compound  space group  case  method  density of states N(E) averaged over approximately E<sub>F</sub> ± 0.4 eV [states/eV per atom]
TaRu<sub>3</sub>  #166  -  r²SCAN-L  1.103
Ca4SnP  P4/mmm  neutral Sn vacancy, 24-atom cell  rev-vdW-DF2  0.536
Au<sub>3</sub>Ag<sub>7</sub>Sn  #156  -  r²SCAN+SOC  0.281
Hf<sub>4</sub>CN  #65  -  PBEsol  0.493